DFT-r2SCAN run on KNaNbOF5 (space group #129) finished: modulus of rigidity = 13.2 GPa, E = 35.3 GPa, Poisson's ratio σ = 0.33, calculated density = 2.96 g/cm3, K = 34.8 GPa, universal anisotropy index (5G_V/GR + KV/KR − 6) = 2.2
r2SCAN+rVV10 run on AgCd2InS4 (space group #8) finished: modulus of rigidity = 14.5 GPa, E = 40.2 GPa, Poisson's ratio σ = 0.39, calculated density = 4.85 g/cm3, K = 58.9 GPa, universal anisotropy index (5G_V/GR + KV/KR − 6) = 0.21